ordered Hf<sub>0.5</sub>Ti<sub>0.5</sub>Te<sub>3</sub> [P1, no. 1] / HSE06+D3(BJ) (remark: doubtful: it includes the strain energy of another functional's geometry) / energy of mixing from HfTe3 and TiTe3 in the P21/m structure: 6.601 meV/atom